Calculated properties

compound  symmetry  system  method  remark  result
BuPO3H2 adsorbed on hydroxylated monoclinic HfO2(-111), with 2.3 terminal OH and 2.3 bridging OH per nm²  -  coverage 0.76 per nm², intact  RPBE-D3//r²SCAN+rVV10  not checked against measurements; at best metastable, as a reacted form is lower in r2SCAN+rVV10  adsorption energy E_ads (negative = exothermic) -2.25 eV
RuAl  Pm-3m  nitrogen trapped by the aluminum vacancy, N coordination: 1 Al + 4 Ru, one Ru shifted from Ru site to Al site, includes vacancy creation, N source: NH3 (H2 evolved), reference for removed Al: pure element  PBEsol on rescaled r²SCAN geometries  not checked against measurements  E_sol (no ZPE) 4.81 eV; E_sol incl. r2SCAN ZPE 4.41 eV
neutral Ar atom interacting with a neutral Y atom in vacuum  -  lowest-energy state found, classical scattering from the repulsive branch, as a function of c.m. collision energy  scalar-relativistic Hartree-Fock  not checked against measurements  MTCS at 100 eV 4.52 Å²; MTCS at 300 eV 2.57 Å²; MTCS at 1000 eV 1.23 Å²; MTCS at 3000 eV 0.586 Å²
neutral B atom interacting with a neutral Sn atom in vacuum  -  best candidate found for the electronic ground state  scalar-relativistic r²SCAN  -  highest occupied one-electron energy level at an internuclear separation of 0.125 Å -1.34 eV; highest occupied one-electron energy level at an internuclear separation of 0.15 Å -6.28 eV; highest occupied one-electron energy level at an internuclear separation of 0.2 Å -6.72 eV; highest occupied one-electron energy level at an internuclear separation of 0.25 Å -6.81 eV; highest occupied one-electron energy level at an internuclear separation of 0.3 Å -6.92 eV; highest occupied one-electron energy level at an internuclear separation of 0.35 Å -6.99 eV
gas-phase addition Nb((CH3)3CN)(N(CH3)2)3 + SiH4 → NbH(SiH3NC(CH3)3)(N(CH3)2)3  -  -  PBE0-D3(BJ)//ωB97X-D3(BJ)  not checked against measurements  activation enthalpy ΔH‡ at 298 K for the singlet pathway from isolated reactants 46.6 kJ/mol
amorphous gallium zinc oxide with an atomic Ga:Zn ratio of 1:2  -  Zn atom (neighbours O at 1.92, 1.92, 2.02 and 2.32 Å; nearest metal Ga at 2.87 Å; 2.09 Å from the defect) at an O vacancy (charge +1; the missing O was bonded to 4 Zn; nearest metals Zn at 1.7 Å, Zn at 2.1 Å, Zn at 2.1 Å, Zn at 2.6 Å and Zn at 3.2 Å)  LAK on r²SCAN geometries  not checked against measurements; a learned potential made the glass; the isotropic part lacks core polarization; this form is never the stable one in HSE06  a_iso(⁶⁷Zn) 2.9 MHz; principal value of A(⁶⁷Zn) with the smallest magnitude 2.5 MHz; zinc-67 principal hyperfine parameter A of intermediate magnitude -3.0 MHz; ⁶⁷Zn HFC tensor principal value of greatest magnitude 9.2 MHz
amorphous Ga2O3  -  Ga atom (neighbours O at 1.84, 1.85, 1.85 and 1.91 Å; nearest metal Ga at 2.91 Å; 6.9 Å from the defect) at an O vacancy holding one H (charge 0; as H on metal; the missing O was bonded to 3 Ga; nearest metals Ga at 1.8 Å, Ga at 1.8 Å, Ga at 1.9 Å, Ga at 3.1 Å and Ga at 3.7 Å)  LAK on r²SCAN geometries  a learned potential made the glass; this form is never the stable one in HSE06  s-projected atomic spin population (PAW sphere) 0.003 electrons; p-orbital spin population in the atom's PAW sphere 0.003 electrons; d component of the site-projected spin magnetisation (PAW sphere) 0.001 electrons
interstitial H in amorphous InGaZnO4 of low density (4.75 g/cm³)  -  168-atom sample no. 2  HISS  a learned potential made the glass; not checked against measurements  position of the (+1/-1) defect level below the bottom of the conduction band (energetically most favourable site for each charge, hydride centres only at -1) -0.36 eV; (+1/-1) charge transition level below the conduction band minimum, between the most stable site of each charge state 0.04 eV